Calculated properties

ordered MoS1.5Te0.5 (C2/m, No. 12), Va(Mo)⁰ (next to 4 S and 2 Te), 24-atom cell, from the pure elements; hybrid DFT (HSE06) (remark: doubtful: it includes the strain energy of another functional's geometry); formation energy: 5.4 eV
Zr3TiSeTe7 (P3m1), neutral Zr vacancy (site 3 of 3), 36-atom cell, from the pure elements; r²SCAN+D3(BJ); formation energy: 5.4 eV